Simulation summary

Q: What does PBE+D3(BJ) give for a sheet of ordered WS1.5Te0.5 (Pmn21, No. 31) (3 layers) (remark: doubtful)?
A: The work function φ is 5.72 eV.

Task: estimate the GGA-PBE result for NbTa2CN2(010) (Amm2, No. 38) (18.5 Å film).
Answer: work function φ 4.46 eV

Task: estimate the GGA-PBE result for AlZr3(111) (Pm-3m, No. 221) (7.6 Å film).
Answer: work function φ 4.01 eV

Q: What does r²SCAN give for a sheet of MoPI (P63mc, No. 186) (2 layers) (remark: doubtful)?
A: The work function φ is 5.32 eV.

Q: What does DFT-LDA give for the (100) surface plane of ZrSiS (zirconium silicon sulfide) (P4/nmm, No. 129) (8.8 Å film)?
A: The work function φ is 4.69 eV.

Q: What does GGA-PBEsol give for TiGeSi(001) (C2/c, No. 15) (6.5 Å film)?
A: The work function φ is 4.04 eV.

Q: What does GGA-PBE give for ZrTaN(100) (P4/nmm, No. 129) (7.7 Å film)?
A: The work function φ is 3.34 eV.

Task: estimate the DFT-LDA result for the (100) surface of CoNi2Si6 (Immm) (7.5 Å film).
Answer: work function φ 5.14 eV

Q: What does GGA-PBE give for the (11-20) surface of CoAgAs4 (R-3m) (6.3 Å film)?
A: The work function φ is 4.46 eV.

Q: What does GGA-PBE give for the (110) surface of Fe4Co (I4/m) (4.5 Å film)?
A: The work function φ is 4.06 eV.

Q: What does optB88-vdW give for the (010) surface of VWSi4 (Cmmm) (11.7 Å film)?
A: The work function φ is 4.47 eV.

Task: estimate the DFT-LDA result for Cu2Ni(111) (Fm-3m, No. 225) (19.0 Å film).
Answer: work function φ 5.38 eV